We ran vdW-DF-cx on a 2D sheet of PtPdTe$_{3}$S (remark: doubtful) and found that its work function is 4.35 eV.